Computed values

Task: estimate the DFT (PBE) result for O₈Ti₃V (C222) (under uniaxial strain of -3% in the [100] direction).
Answer: net moment 0.08 μB/atom

Q: What does LAK give for Mn₃OSn (P-4m2)?
A: The net moment is 0.00 μB/atom.